{"formula": "In2AgSc3(10-10) surface", "sg": "P-3m1", "case": "12.8 Å slab", "xc": "BEEF-vdW", "workfunction [eV]": 3.79}
{"formula": "M'-type TaYO4", "case": "Ru_Ta, sublattice concentration 1/4", "xc": "DFT (r2SCAN)", "M_tot per cell [Bohr magnetons]": 3}
{"formula": "ZrAuGe2", "sg": "C2/m", "xc": "HSEsol", "mean density of states in a window of roughly ±0.4 eV centred on EF [states/eV per atom]": 0.368}
{"formula": "ScGeO", "case": "(100) film, about 7 Å thick (on the ordered crystal's own axes), with Bi for the outermost Sc", "xc": "hybrid DFT (HSE06)", "computed energy gap [eV]": 0.00}
{"formula": "Sc3YO6", "sg": "Pmn21", "xc": "MACE-MPA-0 (machine-learned potential)", "volume [A^3/atom]": 11.5}
{"formula": "zircon-type VYO4", "case": "Pt_Y, sublattice concentration 1/6", "xc": "DFT-PBEsol", "M_tot per cell [Bohr magnetons]": 1, "maximum spin magnetic moment on a single atom [Bohr magnetons]": 0.426}
{"formula": "Mo2Ta4ZrHfC6", "sg": "Pm", "xc": "HSE12s", "computed energy gap [eV]": 0.00}
{"formula": "Ag3KRb2Sb2", "sg": "R-3m", "case": "K_Ag^{0}, vs. pure elements, 32 atoms/cell", "xc": "DFT-PBEsol", "defect formation energy [eV]": 0.45}
{"formula": "Sn3Ge5SeTe7", "sg": "P1", "case": "Te_i^{0}, vs. pure elements, 32 atoms/cell", "xc": "MACE-MPA-0 (machine-learned potential)", "defect formation energy [eV]": 1.75}
{"formula": "ZnPt14V", "sg": "P4/mmm", "case": "Au_Pt (site 1 of 5), sublattice concentration 1/28", "xc": "vdW-DF3-opt2", "remark": "doubtful: it includes the strain energy of another functional's geometry", "ΔE_sub [eV]": 0.02}
{"formula": "L12 Co3Ti", "sg": "Pm-3m", "xc": "optB88-vdW", "mean density of states in a window of roughly ±0.4 eV centred on EF [states/eV per atom]": 1.375, "near-EF spin polarization [%]": -0.38, "maximum spin magnetic moment on a single atom [Bohr magnetons]": 0.006}
{"formula": "Cu4Ca2GeAs3", "sg": "C222", "case": "Sb_As (4-fold site), sublattice concentration 1/9", "xc": "DFT (r2SCAN)", "mean density of states in a window of roughly ±0.4 eV centred on EF [states/eV per atom]": 0.264}